Relaxed structures from a DFT study of F on C's site next to Mg on Si's site in SiC (P63mc)

They can include metastable forms and reference structures, such as a clean host or a free molecule. Learned potentials proposed many of the starting structures, and made any amorphous part.

A periodic cell (C79FMgSi79, charge +1), relaxed in HSE06:
160
Lattice="-6.1457 10.6446 0 7.6821 -2.6612 -10.0564 -12.2914 -5.3223 0" pbc="T T T"
Si 7.658 -2.653 -10.055
Si 0.046 -0.007 -10.051
Si 4.584 2.632 -10.05
Si 1.55 2.663 -10.052
Si 3.029 5.319 -10.053
Si -4.607 -2.67 -10.038
Si -1.508 -2.68 -10.048
Si -6.433 -0.149 -9.951
Si -2.778 -0.15 -9.942
C -6.147 -5.32 -8.172
C -3.073 -5.322 -8.173
C -7.684 -2.662 -8.17
C -4.609 -2.661 -8.168
C -1.534 -2.661 -8.169
C 1.535 -2.666 -8.174
C 4.606 -2.659 -8.169
C -9.225 0.002 -8.172
C -6.139 0.009 -8.172
C -3.078 0.009 -8.166
C 0.004 0.001 -8.171
C 3.072 -0.001 -8.172
C -10.763 2.662 -8.169
C -7.688 2.66 -8.173
C -1.531 2.661 -8.169
C 1.541 2.661 -8.168
C -6.145 5.315 -8.177
C -3.074 5.315 -8.174
C -0.002 5.322 -8.171
C -4.609 2.637 -8.015
Si -3.076 7.084 -7.551
Si -4.61 -6.208 -7.547
Si -6.148 -3.554 -7.539
Si -3.068 -3.556 -7.538
Si 0.007 -3.565 -7.543
Si -7.712 -0.898 -7.522
Si -4.61 -0.9 -7.537
Si -1.506 -0.903 -7.516
Si 1.541 -0.896 -7.543
Si 4.608 -0.889 -7.546
Si -9.221 1.783 -7.546
Si -6.14 1.805 -7.518
Si -3.078 1.806 -7.514
Si 0 1.781 -7.538
Si 3.066 1.768 -7.536
Si -7.677 4.434 -7.546
Si -4.609 4.412 -7.533
Si -1.542 4.436 -7.542
Si 1.526 4.434 -7.539
Si -0.006 7.095 -7.548
C -7.684 -6.205 -5.652
C -9.22 -3.548 -5.651
C -6.146 -3.542 -5.652
C -3.074 -3.547 -5.654
C -7.684 -0.884 -5.651
C -4.611 -0.877 -5.66
C 1.53 -0.89 -5.657
C -12.296 1.774 -5.652
C -9.221 1.775 -5.652
C -10.757 4.44 -5.654
C -7.679 4.432 -5.655
C -6.15 7.095 -5.652
C -3.079 7.095 -5.653
C -10.757 -0.886 -5.647
C -1.539 -0.888 -5.644
C -6.166 1.764 -5.629
C -3.053 1.765 -5.627
C 0.004 1.774 -5.648
C -4.61 4.448 -5.634
C -1.538 4.435 -5.645
Si -10.752 2.662 -5.062
Si -1.549 7.982 -5.064
Si -6.147 -5.31 -5.041
Si -7.685 -2.659 -5.03
Si -4.606 -2.653 -5.032
Si -1.537 -2.667 -5.025
Si -9.223 0.003 -5.03
Si -6.148 0.004 -5.019
Si -3.071 0.005 -5.017
Si 0.001 0.003 -5.026
Si 3.062 -0.001 -5.037
Si -7.683 2.662 -5.025
Si -4.608 2.66 -5.042
Si -1.53 2.66 -5.019
Si 1.537 2.66 -5.025
Si -9.209 5.32 -5.038
Si -6.143 5.322 -5.026
Si -3.077 5.321 -5.029
Si -0.004 5.32 -5.032
Si -4.617 7.982 -5.035
C -9.236 -5.328 -3.161
C -7.684 -2.65 -3.161
C -4.609 -2.651 -3.163
C -9.205 5.317 -3.161
C -10.755 -2.66 -3.14
C -12.29 0.004 -3.135
C -9.219 0.006 -3.144
C -6.146 -0.004 -3.139
C -3.075 -0.002 -3.139
C -0.008 0 -3.144
C -13.835 2.661 -3.147
C -10.753 2.664 -3.145
C -7.684 2.661 -3.138
C -4.609 2.66 -3.146
C -1.532 2.665 -3.135
C -12.294 5.337 -3.124
C -6.144 5.322 -3.14
C -3.07 5.325 -3.139
C -7.686 7.981 -3.141
C -4.614 7.981 -3.145
Si -12.295 3.556 -2.743
Si -10.766 -4.436 -2.509
Si -7.727 -4.412 -2.506
Si -12.29 -1.777 -2.51
Si -9.217 -1.774 -2.514
Si -6.144 -1.781 -2.514
Si -3.076 -1.772 -2.506
Si -13.831 0.879 -2.53
Si -10.75 0.882 -2.53
Si -7.675 0.886 -2.516
Si -4.609 0.886 -2.514
Si -1.542 0.888 -2.511
Si -6.139 3.549 -2.52
Si -3.074 3.544 -2.52
Si -15.382 3.558 -2.536
Si -9.205 3.56 -2.532
Si -10.711 6.233 -2.505
Si -7.675 6.209 -2.507
Si -4.611 6.207 -2.518
Si -6.154 8.872 -2.518
F -12.311 3.473 -0.867
C -13.996 6.288 -0.698
C -10.586 6.287 -0.697
C -10.801 -4.436 -0.62
C -12.293 -1.76 -0.619
C -6.145 -1.784 -0.627
C -9.235 -1.75 -0.625
C -13.823 0.885 -0.627
C -10.76 0.896 -0.628
C -7.677 0.888 -0.622
C -4.613 0.887 -0.623
C -1.547 0.9 -0.622
C -3.072 3.544 -0.626
C -15.377 3.563 -0.635
C -9.204 3.564 -0.631
C -6.133 3.553 -0.625
C -7.639 6.207 -0.618
C -4.597 6.212 -0.622
C -9.206 8.9 -0.619
C -6.154 8.878 -0.626
Si -13.827 -2.66 0
Si -10.759 -2.661 -0.002
Si -7.697 -2.673 -0.016
Si -6.138 -0.017 -0.003
Si -3.074 0.01 0
Si -4.608 2.652 0.001
Si -15.386 5.369 -0.005
Mg -12.291 5.378 -0.019
Si -9.199 5.368 -0.001
Si -10.734 7.974 -0.017
Si -7.689 7.984 -0.002

A periodic cell (C79FMgSi79, charge +1), relaxed in HSE06:
160
Lattice="-6.1457 10.6446 0 7.6821 -2.6612 -10.0564 -12.2914 -5.3223 0" pbc="T T T"
Si 4.595 2.643 -10.052
Si -1.517 2.706 -10.055
Si 1.553 2.665 -10.052
Si 3.05 5.321 -10.055
Si -4.611 -2.671 -10.039
Si -1.508 -2.681 -10.046
Si -6.326 -0.096 -9.988
Si 0.042 -0.008 -10.048
Si -2.786 -0.154 -9.929
C -6.146 -5.32 -8.173
C -3.071 -5.322 -8.173
C -7.681 -2.661 -8.17
C -4.607 -2.661 -8.167
C -1.532 -2.662 -8.167
C 1.535 -2.666 -8.173
C 4.606 -2.661 -8.169
C -9.22 0.002 -8.172
C -6.141 0.005 -8.172
C -3.072 0.004 -8.154
C 0.004 0 -8.169
C 3.073 0 -8.172
C -10.761 2.661 -8.169
C -7.685 2.659 -8.173
C -1.531 2.66 -8.167
C 1.542 2.661 -8.168
C -6.143 5.314 -8.176
C -3.073 5.313 -8.174
C 0 5.32 -8.171
C -4.607 2.639 -8.007
Si -4.608 -6.208 -7.553
Si 4.607 -0.888 -7.551
Si -9.217 1.78 -7.55
Si -3.078 7.083 -7.555
Si -0.005 7.092 -7.553
Si -6.148 -3.551 -7.543
Si -3.068 -3.555 -7.538
Si 0.007 -3.566 -7.542
Si -7.699 -0.892 -7.53
Si -4.613 -0.897 -7.533
Si -1.506 -0.904 -7.51
Si 1.541 -0.896 -7.543
Si -6.137 1.798 -7.516
Si -3.078 1.804 -7.51
Si 0.002 1.781 -7.537
Si 3.07 1.771 -7.539
Si -7.674 4.432 -7.546
Si -4.608 4.411 -7.53
Si -1.541 4.435 -7.542
Si 1.532 4.435 -7.541
C -7.684 -6.206 -5.656
C -9.218 -3.548 -5.652
C -6.146 -3.538 -5.653
C -3.073 -3.548 -5.653
C -7.683 -0.884 -5.653
C -4.61 -0.878 -5.655
C 1.531 -0.891 -5.657
C -12.296 1.772 -5.655
C -9.218 1.773 -5.652
C -10.756 4.44 -5.656
C -7.678 4.432 -5.655
C -6.15 7.095 -5.65
C -3.083 7.092 -5.656
C -10.755 -0.886 -5.648
C -1.537 -0.89 -5.639
C -6.165 1.763 -5.625
C -3.052 1.764 -5.623
C 0.004 1.774 -5.647
C -4.609 4.448 -5.63
C -1.537 4.434 -5.645
Si -6.147 -5.306 -5.061
Si -10.748 2.658 -5.079
Si -1.555 7.977 -5.082
Si -10.754 -2.662 -5.026
Si -7.687 -2.656 -5.031
Si -4.604 -2.652 -5.03
Si -1.536 -2.668 -5.022
Si -9.22 0 -5.031
Si -6.149 0.003 -5.017
Si -3.07 0.004 -5.014
Si 0.002 0.003 -5.024
Si 3.061 0 -5.038
Si -7.68 2.662 -5.023
Si -4.608 2.66 -5.04
Si -1.53 2.659 -5.017
Si -9.206 5.321 -5.038
Si -6.142 5.322 -5.024
Si -3.076 5.318 -5.026
Si -0.002 5.316 -5.033
Si -4.618 7.982 -5.033
C -9.235 -5.327 -3.163
C -4.609 -2.653 -3.161
C -7.683 -2.65 -3.162
C -13.842 2.656 -3.153
C -9.205 5.316 -3.161
C -10.754 -2.66 -3.14
C -12.289 0.002 -3.137
C -9.219 0.007 -3.144
C -6.146 -0.004 -3.137
C -3.075 -0.003 -3.136
C -0.007 -0.001 -3.143
C -10.753 2.662 -3.141
C -7.687 2.662 -3.135
C -4.609 2.66 -3.144
C -1.532 2.665 -3.134
C -12.295 5.343 -3.124
C -6.143 5.322 -3.139
C -3.068 5.325 -3.138
C -7.685 7.98 -3.139
C -4.612 7.981 -3.145
Si -12.302 3.559 -2.874
Si -10.766 -4.436 -2.508
Si -7.734 -4.409 -2.504
Si -12.289 -1.779 -2.509
Si -9.217 -1.774 -2.513
Si -6.144 -1.781 -2.512
Si -3.074 -1.773 -2.504
Si -13.827 0.872 -2.522
Si -10.753 0.877 -2.526
Si -7.676 0.886 -2.514
Si -4.609 0.886 -2.512
Si -1.541 0.887 -2.51
Si -6.139 3.55 -2.518
Si -3.074 3.544 -2.517
Si -15.384 3.563 -2.529
Si -9.204 3.564 -2.528
Si -10.706 6.234 -2.503
Si -7.673 6.208 -2.505
Si -4.609 6.208 -2.514
Si -6.152 8.871 -2.515
C -13.995 6.289 -0.697
C -10.59 6.282 -0.696
C -10.799 -4.437 -0.62
C -12.292 -1.763 -0.619
C -6.144 -1.784 -0.626
C -9.234 -1.75 -0.624
C -13.822 0.887 -0.625
C -10.76 0.895 -0.626
C -7.677 0.888 -0.621
C -4.612 0.888 -0.621
C -1.546 0.898 -0.62
F -12.472 3.381 -0.588
C -3.073 3.547 -0.624
C -15.365 3.558 -0.632
C -9.217 3.563 -0.629
C -6.136 3.553 -0.624
C -7.639 6.204 -0.617
C -4.595 6.212 -0.621
C -9.205 8.896 -0.617
C -6.148 8.875 -0.624
Si -10.758 -2.663 -0.002
Si -7.696 -2.672 -0.015
Si -6.138 -0.017 -0.003
Si -3.073 0.008 -0.001
Si -0.022 0.005 0
Si -4.607 2.654 0
Si -1.537 2.663 -0.002
Si -15.384 5.362 -0.008
Mg -12.295 5.376 -0.01
Si -10.734 7.973 -0.015
Si -7.685 7.983 -0.003

A periodic cell (C79FMgSi79, charge -1), relaxed in HSE06:
160
Lattice="-6.1457 10.6446 0 7.6821 -2.6612 -10.0564 -12.2914 -5.3223 0" pbc="T T T"
Si -4.611 -2.657 -10.045
Si -1.518 -2.675 -10.02
Si -6.12 0.003 -10.038
Si -3.071 -0.002 -9.979
Si 0.02 -0.011 -10.017
Si -4.597 2.631 -10.036
Si -1.538 2.66 -10.037
C -6.162 -5.3 -8.21
C -3.059 -5.309 -8.204
C -7.696 -2.652 -8.182
C -4.612 -2.656 -8.163
C 1.53 -2.662 -8.177
C 4.588 -2.653 -8.209
C -9.225 0 -8.183
C 3.07 0.001 -8.176
C -10.765 2.669 -8.189
C -7.678 2.662 -8.185
C 1.531 2.662 -8.172
C -6.143 5.319 -8.171
C -3.073 5.317 -8.177
C -0.007 5.305 -8.206
C -1.527 -2.667 -8.142
C -6.162 -0.008 -8.141
C -3.053 -0.01 -8.101
C 0.01 -0.008 -8.14
C -4.608 2.674 -8.139
C -1.539 2.664 -8.15
Si -4.615 -6.158 -7.623
Si -6.157 -3.527 -7.556
Si 4.607 -0.882 -7.556
Si -9.209 1.771 -7.582
Si -7.683 4.434 -7.553
Si 1.53 4.438 -7.552
Si -3.087 7.091 -7.561
Si -0.044 7.078 -7.624
Si 0.002 -3.556 -7.532
Si -3.076 -3.548 -7.536
Si -7.692 -0.884 -7.534
Si -4.612 -0.883 -7.522
Si -1.527 -0.895 -7.505
Si 1.543 -0.893 -7.531
Si -6.145 1.772 -7.536
Si -3.076 1.775 -7.518
Si -0.002 1.774 -7.531
Si 3.069 1.776 -7.545
Si -4.609 4.435 -7.53
Si -1.539 4.438 -7.536
C -12.354 1.759 -5.768
C -10.773 4.499 -5.766
C -7.687 -6.204 -5.67
C -9.225 -3.543 -5.654
C -6.161 -3.513 -5.686
C -10.762 -0.877 -5.657
C -9.246 1.793 -5.669
C -7.691 4.431 -5.657
C -3.104 7.089 -5.691
C -3.083 -3.563 -5.639
C -7.703 -0.87 -5.643
C -4.611 -0.884 -5.634
C -1.532 -0.897 -5.623
C 1.537 -0.89 -5.645
C -6.16 1.776 -5.641
C -3.071 1.782 -5.63
C -0.002 1.777 -5.642
C -4.614 4.437 -5.642
C -1.53 4.451 -5.639
C -6.155 7.088 -5.645
Si -10.831 2.707 -5.426
Si -9.216 -5.322 -5.027
Si -6.164 -5.279 -5.039
Si -10.756 -2.654 -5.028
Si -4.619 -2.662 -5.023
Si -1.546 -2.676 -5.017
Si -7.691 -2.648 -5.026
Si -12.281 0.033 -5.029
Si -9.236 0.012 -5.022
Si -6.151 -0.001 -5.024
Si -3.07 0.003 -5.019
Si 0.004 -0.003 -5.02
Si -7.694 2.667 -5.021
Si -4.615 2.663 -5.022
Si -1.533 2.676 -5.02
Si -9.238 5.295 -5.03
Si -6.152 5.316 -5.025
Si -3.078 5.33 -5.024
Si -4.619 7.977 -5.027
Si -1.582 7.979 -5.041
F -11.158 2.888 -3.834
C -13.983 2.579 -3.224
C -12.292 5.49 -3.222
C -9.219 -5.32 -3.147
C -4.587 -2.652 -3.14
C -10.752 -2.646 -3.144
C -7.695 -2.637 -3.144
C -9.191 0.005 -3.139
C -6.127 -0.014 -3.14
C -3.055 0.012 -3.138
C 0 -0.002 -3.14
C -12.223 0.104 -3.131
C -7.657 2.633 -3.135
C -4.605 2.65 -3.14
C -1.514 2.693 -3.139
C -9.269 5.208 -3.133
C -6.158 5.304 -3.142
C -3.081 5.299 -3.143
C -7.706 7.949 -3.137
C -4.65 7.979 -3.145
Si -10.747 -4.434 -2.522
Si -7.66 -4.425 -2.538
Si -9.21 -1.765 -2.516
Si -6.137 -1.789 -2.518
Si -3.072 -1.772 -2.519
Si -12.263 -1.715 -2.519
Si -13.839 0.916 -2.529
Si -7.649 0.867 -2.508
Si -4.6 0.882 -2.518
Si -1.521 0.906 -2.52
Si -15.372 3.524 -2.541
Si -6.137 3.536 -2.509
Si -3.074 3.547 -2.521
Mg -12.338 3.571 -2.486
Si -10.779 6.197 -2.527
Si -7.717 6.153 -2.517
Si -4.616 6.205 -2.522
Si -6.166 8.854 -2.521
Si -10.616 0.95 -2.384
Si -9.195 3.397 -2.382
C -10.748 -4.433 -0.632
C -12.283 -1.762 -0.631
C -9.202 -1.773 -0.625
C -6.139 -1.781 -0.624
C -13.824 0.889 -0.623
C -7.676 0.882 -0.613
C -4.612 0.888 -0.632
C -1.534 0.894 -0.633
C -15.354 3.54 -0.632
C -6.142 3.541 -0.617
C -3.077 3.553 -0.633
C -13.811 6.199 -0.63
C -10.75 6.197 -0.622
C -7.687 6.193 -0.63
C -4.615 6.207 -0.63
C -9.218 8.869 -0.63
C -6.148 8.867 -0.631
C -10.732 0.868 -0.531
C -9.19 3.539 -0.526
C -12.258 3.526 -0.433
Si -10.742 -2.653 -0.024
Si -7.671 -2.677 -0.006
Si -6.142 -0.008 -0.003
Si -3.078 0.003 -0.026
Si 0.003 0.002 -0.025
Si -4.605 2.66 -0.004
Si -1.539 2.675 -0.028
Si -15.349 5.315 -0.024
Si -6.148 5.318 -0.004
Si -3.071 5.331 -0.012
Si -10.752 7.967 -0.008
Si -7.685 7.969 -0.027
Si -4.601 7.983 -0.018

A periodic cell (C79FMgSi79, charge +1), relaxed in DD-r2SCAN (15.1% exact exchange):
160
Lattice="-6.1389 10.6329 0 7.6736 -2.6582 -10.0476 -12.2778 -5.3164 0" pbc="T T T"
Si -4.607 -2.667 -10.03
Si -1.506 -2.679 -10.037
Si -6.316 -0.092 -9.98
Si 0.043 -0.009 -10.039
Si 4.589 2.641 -10.043
Si 1.55 2.662 -10.043
Si 3.046 5.316 -10.046
Si -2.779 -0.156 -9.919
C -6.14 -5.313 -8.166
C -3.068 -5.316 -8.166
C -7.673 -2.658 -8.163
C -4.602 -2.658 -8.161
C -1.531 -2.659 -8.16
C 1.534 -2.663 -8.167
C 4.601 -2.658 -8.163
C -9.21 0.002 -8.165
C -6.135 0.005 -8.166
C 0.004 0 -8.162
C 3.069 0 -8.166
C -10.749 2.658 -8.163
C -7.676 2.657 -8.166
C -1.529 2.657 -8.161
C 1.54 2.658 -8.161
C -6.137 5.308 -8.169
C -3.07 5.307 -8.167
C 0 5.315 -8.165
C -3.069 0.004 -8.148
C -4.603 2.636 -8.004
Si -4.603 -6.201 -7.547
Si -3.065 -3.551 -7.532
Si 0.008 -3.562 -7.535
Si -6.142 -3.547 -7.537
Si -7.69 -0.89 -7.523
Si -4.609 -0.896 -7.527
Si -1.504 -0.903 -7.503
Si 1.54 -0.895 -7.536
Si 4.602 -0.887 -7.545
Si -9.207 1.778 -7.544
Si -6.13 1.796 -7.511
Si -3.076 1.803 -7.505
Si 0.001 1.779 -7.531
Si 3.066 1.769 -7.532
Si -7.666 4.427 -7.54
Si -4.603 4.405 -7.525
Si -1.539 4.431 -7.536
Si 1.53 4.43 -7.535
Si -3.074 7.075 -7.548
Si -0.005 7.085 -7.548
C -7.676 -6.199 -5.652
C -4.605 -0.877 -5.651
C 1.529 -0.889 -5.652
C -12.282 1.771 -5.651
C -10.745 4.435 -5.652
C -3.08 7.084 -5.652
C -9.209 -3.544 -5.647
C -6.139 -3.534 -5.648
C -3.07 -3.544 -5.648
C -10.744 -0.885 -5.644
C -7.676 -0.883 -5.648
C -1.535 -0.889 -5.634
C -9.208 1.772 -5.648
C -6.158 1.761 -5.621
C -3.049 1.763 -5.619
C 0.004 1.772 -5.643
C -7.669 4.427 -5.65
C -4.604 4.443 -5.626
C -1.535 4.43 -5.641
C -6.142 7.087 -5.645
Si -6.141 -5.299 -5.058
Si -10.737 2.656 -5.076
Si -1.553 7.968 -5.078
Si -7.679 -2.653 -5.026
Si -1.534 -2.665 -5.018
Si -4.599 -2.649 -5.026
Si -9.211 0 -5.026
Si -6.143 0.003 -5.013
Si -3.067 0.004 -5.011
Si 0.002 0.003 -5.02
Si 3.057 0.001 -5.033
Si -7.672 2.66 -5.019
Si -4.603 2.657 -5.034
Si -1.529 2.656 -5.014
Si 1.535 2.657 -5.022
Si -9.196 5.315 -5.034
Si -6.135 5.316 -5.02
Si -3.073 5.312 -5.022
Si -0.003 5.311 -5.029
Si -4.612 7.974 -5.029
C -9.226 -5.321 -3.161
C -7.676 -2.647 -3.159
C -4.604 -2.65 -3.158
C -13.825 2.654 -3.15
C -9.195 5.311 -3.158
C -10.743 -2.657 -3.138
C -12.275 0.003 -3.135
C -9.21 0.008 -3.141
C -6.14 -0.004 -3.135
C -3.072 -0.002 -3.135
C -0.007 0 -3.141
C -10.742 2.66 -3.139
C -7.679 2.66 -3.133
C -4.604 2.657 -3.141
C -1.531 2.662 -3.132
C -12.282 5.336 -3.121
C -6.136 5.317 -3.137
C -3.064 5.32 -3.135
C -7.676 7.972 -3.137
C -4.606 7.973 -3.142
Si -12.288 3.555 -2.877
Si -10.755 -4.43 -2.507
Si -7.727 -4.404 -2.499
Si -12.276 -1.777 -2.507
Si -9.207 -1.771 -2.511
Si -6.138 -1.778 -2.511
Si -3.071 -1.77 -2.503
Si -13.812 0.872 -2.519
Si -10.742 0.877 -2.523
Si -7.668 0.885 -2.512
Si -4.604 0.886 -2.51
Si -1.54 0.887 -2.508
Si -6.133 3.546 -2.516
Si -3.07 3.541 -2.514
Si -15.367 3.56 -2.526
Si -9.195 3.56 -2.526
Si -10.694 6.227 -2.499
Si -7.664 6.202 -2.504
Si -4.604 6.201 -2.512
Si -6.145 8.862 -2.513
C -13.978 6.282 -0.697
C -10.58 6.274 -0.696
C -10.787 -4.432 -0.62
C -12.279 -1.76 -0.619
C -6.138 -1.782 -0.626
C -9.224 -1.748 -0.624
C -13.807 0.889 -0.624
C -10.749 0.896 -0.625
C -7.669 0.887 -0.62
C -4.607 0.887 -0.621
C -1.545 0.897 -0.621
F -12.473 3.384 -0.576
C -6.13 3.549 -0.623
C -3.07 3.544 -0.623
C -15.348 3.553 -0.631
C -9.207 3.558 -0.629
C -7.632 6.198 -0.617
C -4.591 6.205 -0.621
C -9.196 8.886 -0.618
C -6.141 8.866 -0.624
Si -10.747 -2.659 -0.002
Si -7.687 -2.671 -0.015
Si -6.131 -0.017 -0.003
Si -3.07 0.008 -0.002
Si -0.021 0.005 -0.001
Si -4.602 2.651 0
Si -1.536 2.66 -0.002
Si -15.366 5.356 -0.008
Mg -12.282 5.365 -0.014
Si -9.191 5.362 0.001
Si -10.723 7.962 -0.016
Si -7.676 7.975 -0.003

A periodic cell (C79FMgSi79, charge -1), relaxed in DD-r2SCAN (15.1% exact exchange):
160
Lattice="-6.1389 10.6329 0 7.6736 -2.6582 -10.0476 -12.2778 -5.3164 0" pbc="T T T"
Si -4.605 -2.654 -10.036
Si -1.516 -2.671 -10.011
Si -6.112 0.004 -10.029
Si -3.069 0 -9.971
Si 0.019 -0.011 -10.008
Si -4.592 2.627 -10.027
Si -1.536 2.657 -10.028
C -6.154 -5.294 -8.202
C -3.057 -5.303 -8.196
C -4.606 -2.653 -8.156
C 1.528 -2.659 -8.17
C -7.687 -2.648 -8.174
C 4.583 -2.65 -8.201
C -9.215 0.001 -8.175
C 3.067 0.002 -8.169
C -10.753 2.667 -8.183
C -7.671 2.659 -8.177
C 1.53 2.659 -8.165
C -6.136 5.314 -8.164
C -3.07 5.311 -8.17
C -0.006 5.3 -8.198
C -1.525 -2.663 -8.135
C -6.155 -0.008 -8.134
C -3.05 -0.01 -8.095
C 0.01 -0.007 -8.134
C -4.603 2.671 -8.132
C -1.537 2.661 -8.143
Si -4.61 -6.152 -7.615
Si -9.201 1.771 -7.574
Si -3.084 7.083 -7.553
Si -0.044 7.071 -7.616
Si 0.002 -3.552 -7.525
Si -6.15 -3.523 -7.548
Si -3.072 -3.543 -7.529
Si -7.682 -0.882 -7.527
Si -4.607 -0.882 -7.514
Si -1.526 -0.893 -7.499
Si 1.541 -0.891 -7.524
Si 4.602 -0.881 -7.548
Si -6.138 1.77 -7.529
Si -3.072 1.773 -7.511
Si -0.002 1.772 -7.525
Si 3.066 1.775 -7.538
Si -7.674 4.429 -7.546
Si -4.604 4.43 -7.524
Si -1.538 4.433 -7.53
Si 1.529 4.434 -7.545
C -12.339 1.758 -5.763
C -10.761 4.493 -5.761
C -7.679 -6.197 -5.665
C -6.154 -3.509 -5.68
C -10.749 -0.876 -5.651
C -9.239 1.792 -5.661
C -7.682 4.426 -5.651
C -3.1 7.081 -5.685
C -3.079 -3.558 -5.634
C -9.215 -3.538 -5.649
C -7.694 -0.868 -5.638
C -4.606 -0.882 -5.629
C -1.53 -0.895 -5.618
C 1.535 -0.889 -5.64
C -6.154 1.774 -5.635
C -3.068 1.78 -5.625
C -0.002 1.775 -5.637
C -4.609 4.432 -5.637
C -1.528 4.446 -5.634
C -6.149 7.081 -5.64
Si -10.821 2.705 -5.414
Si -9.205 -5.316 -5.022
Si -6.157 -5.273 -5.032
Si -10.744 -2.651 -5.023
Si -4.613 -2.658 -5.018
Si -1.544 -2.673 -5.013
Si -7.682 -2.645 -5.022
Si -12.267 0.033 -5.025
Si -9.226 0.013 -5.017
Si -6.144 0 -5.018
Si -3.066 0.003 -5.014
Si 0.004 -0.002 -5.016
Si -7.686 2.665 -5.016
Si -4.61 2.661 -5.017
Si -1.531 2.673 -5.016
Si -9.228 5.289 -5.026
Si -6.145 5.311 -5.021
Si -3.075 5.324 -5.02
Si -4.614 7.968 -5.023
Si -1.58 7.971 -5.035
F -11.163 2.895 -3.834
C -13.966 2.577 -3.22
C -12.278 5.483 -3.218
C -9.209 -5.314 -3.145
C -10.739 -2.643 -3.141
C -7.686 -2.634 -3.141
C -4.582 -2.649 -3.138
C -9.18 0.004 -3.136
C -6.119 -0.013 -3.137
C -3.052 0.011 -3.135
C 0 -0.002 -3.138
C -12.211 0.103 -3.13
C -7.647 2.63 -3.132
C -4.599 2.648 -3.137
C -1.513 2.69 -3.137
C -9.258 5.205 -3.132
C -6.15 5.299 -3.139
C -3.078 5.294 -3.14
C -7.697 7.942 -3.135
C -4.644 7.971 -3.143
Si -10.734 -4.429 -2.52
Si -7.65 -4.421 -2.536
Si -9.199 -1.764 -2.513
Si -6.13 -1.786 -2.515
Si -3.069 -1.77 -2.516
Si -12.25 -1.714 -2.517
Si -13.824 0.917 -2.527
Si -7.64 0.866 -2.505
Si -4.595 0.882 -2.515
Si -1.52 0.905 -2.518
Si -15.353 3.52 -2.539
Si -6.13 3.533 -2.506
Si -3.07 3.545 -2.518
Mg -12.321 3.566 -2.484
Si -7.708 6.148 -2.515
Si -10.769 6.189 -2.525
Si -4.611 6.198 -2.519
Si -6.158 8.845 -2.519
Si -10.603 0.946 -2.382
Si -9.183 3.395 -2.381
C -10.736 -4.428 -0.631
C -12.269 -1.76 -0.63
C -9.192 -1.771 -0.624
C -6.132 -1.779 -0.623
C -13.808 0.889 -0.622
C -7.667 0.881 -0.612
C -4.606 0.887 -0.63
C -1.532 0.894 -0.632
C -15.338 3.537 -0.631
C -6.134 3.538 -0.616
C -3.073 3.549 -0.632
C -13.796 6.193 -0.629
C -10.739 6.191 -0.621
C -7.679 6.186 -0.629
C -4.609 6.201 -0.629
C -9.208 8.859 -0.63
C -6.141 8.858 -0.63
C -10.72 0.868 -0.531
C -9.18 3.535 -0.527
C -12.245 3.522 -0.434
Si -7.663 -2.674 -0.006
Si -10.73 -2.65 -0.023
Si -6.135 -0.008 -0.002
Si -3.074 0.003 -0.024
Si 0.003 0.002 -0.025
Si -4.6 2.658 -0.003
Si -1.538 2.672 -0.027
Si -15.333 5.31 -0.023
Si -6.14 5.313 -0.004
Si -3.067 5.326 -0.011
Si -10.74 7.959 -0.007
Si -7.676 7.961 -0.026
Si -4.596 7.975 -0.017
